formula; space group; method; formation energy [eV per atom]
UPtGe; Pnma; r2SCAN; -0.86
MgSn3; #194; r2SCAN; 0.10